Simulation summary

## monoclinic HfO$_2$, Rh in an interstitial position, charge 0, spin 1/2, about C1 symmetry, nucleus: Hf with 7 O at 2.13 to 2.26 Å and 1 Rh at 2.46 Å, 2.46 Å from the atom with the most spin
HSE06 results
remark: this charge is never the stable one
local spin population from Voronoi analysis: -0.022 electrons
spin-up minus spin-down s occupation in the atom's PAW sphere: -0.001 electrons
l = 1 component of the spin population in the atom's PAW sphere: -0.001 electrons
atomic d spin population ρ$_d$ (PAW sphere): -0.018 electrons

## c-Si, substitutional Zn complexed with substitutional Te, charge +1, spin 1/2, about Cs symmetry, nucleus: Si with 3 Si at 2.32 to 2.36 Å and 1 Zn at 2.39 Å, with the most spin, mean of 2 alike
HSE06 results
remark: probably depends on the cell's size
local spin population from Voronoi analysis: 0.145 electrons
spin-up minus spin-down s occupation in the atom's PAW sphere: 0.006 electrons
l = 1 component of the spin population in the atom's PAW sphere: 0.062 electrons
atomic d spin population ρ$_d$ (PAW sphere): 0.002 electrons

## 4H-SiC (P6$_3$mc, No. 186), N in an interstitial position complexed with Ti incorporated on the Si sublattice, 4H polytype, charge +2, spin 1/2, on the quasi-cubic site of Si, about Cs symmetry, nucleus: Si with 1 N at 1.83 Å and 3 C at 1.83 to 1.88 Å, 1.83 Å from the atom with the most spin
HSE06 results
local spin population from Voronoi analysis: -0.001 electrons
spin-up minus spin-down s occupation in the atom's PAW sphere: -0.001 electrons
l = 1 component of the spin population in the atom's PAW sphere: -0.004 electrons
atomic d spin population ρ$_d$ (PAW sphere): 0.004 electrons